Computed values

the reaction cyclo[C(CH2CH3)CHCH(O)CHCH]* → (EtCp)* + O* on Ru(10-11) / r2SCAN+rVV10//rev-vdW-DF2 (remark: the same calculation in rev-vdW-DF2 missed its lab check) / forward activation barrier from the adsorbed reactant: 0.65 eV
H abstraction from adsorbed cyclopentadiene by the Ir(211) surface to form Cp(ads) and H(ads) / rev-vdW-DF2 (remark: this method missed its lab check) / forward activation barrier from the adsorbed reactant: 0.70 eV / E_TS relative to the gas-phase reactant: -2.62 eV
bond scission of adsorbed SiF3 that gives SiF2* and F* on molybdenum (111) / r2SCAN+rVV10//rev-vdW-DF2 (remark: the same calculation in rev-vdW-DF2 missed its lab check) / forward activation barrier from the adsorbed reactant: 0.62 eV
reaction Ta(N(CH3)2)3N* → Ta(N(CH3)2)3* + N* on N-terminated ε-TaN(10-11) / RPBE//rev-vdW-DF2 (remark: a lower path, on which other bonds change too, may exist) / forward activation barrier from the adsorbed reactant: 1.95 eV
MoO2(NH3)Br_ads → MoO2Br_ads + NH3_ads on Mo2N(001) (β phase, Mo/N surface termination) / RPBE//rev-vdW-DF2 / forward activation barrier from the adsorbed reactant: 0.67 eV
RhCl(PF3)* dissociation into RhCl* and PF3* on O-precovered Rh(111) (6.0 O/nm²), 1.01 nm² cell / rev-vdW-DF2 (remark: this method missed its lab check on clean surfaces' barriers; the barrier may be too high, as the path starts above the reactants' lowest state; the layer rearranges into a higher form than its reference, and a lower one may exist; the barrier may be too low, as DFT didn't follow the whole path) / forward activation barrier from the adsorbed reactant: 0.88 eV / reverse activation energy relative to the separately adsorbed products: 1.36 eV / transition-state destabilization relative to the clean surface, both energies referenced to the gas (positive = less stable): 1.32 eV
loss of a C atom from CCCC* to the Ni/Si-terminated NiSi(111) surface, leaving CCC* + C* / RPBE//rev-vdW-DF2 (remark: the saddle has no imaginary mode on a rigid slab; the surface itself rearranges; the barrier may be too low, as DFT didn't follow the whole path; the barrier may be far too high, as the path may not begin at the reactant's lowest pose) / forward activation barrier from the adsorbed reactant: 1.77 eV
SiHOH* dissociation to SiOH* + H* over the hexagonal MoSi2(10-11) surface with Si termination / rev-vdW-DF2 (remark: this method missed its lab check; the saddle has no imaginary mode on a rigid slab) / forward activation barrier from the adsorbed reactant: 0.26 eV
the reaction cyclo[CCCHCHCH]* → CCHCHCHC* on Si-terminated Mo3Si(110) / RPBE//rev-vdW-DF2 / forward activation barrier from the adsorbed reactant: 1.11 eV
the reaction HCO* → CH* + O* on Si-terminated C49-TiSi2(021) (axes a < c < b) / RPBE//rev-vdW-DF2 / forward activation barrier from the adsorbed reactant: 0.50 eV
reaction Pt(CH2)(CH3)2(Cp)* → Pt(CH3)2(Cp)* + CH2* on Si-terminated PtSi(011) (axes b < a < c) / r2SCAN+rVV10//rev-vdW-DF2 (remark: the same calculation in rev-vdW-DF2 missed its lab check) / forward activation barrier from the adsorbed reactant: 1.15 eV
the reaction AlBr* → Al* + Br* on Al-terminated Al3Ti(110) / optB88-vdW//rev-vdW-DF2 (remark: the same calculation in rev-vdW-DF2 missed its lab check) / forward activation barrier from the adsorbed reactant: 0.61 eV / E_TS relative to the gas-phase reactant: -1.41 eV